First-principles data

arsenic triselenide (As₂Se₃) in C2/m, monoclinic, W_As center (3-fold site), 1/12 substitution; DFT (LDA) (remark: doubtful: it includes the strain energy of another functional's geometry); energy of substitution 1.71 eV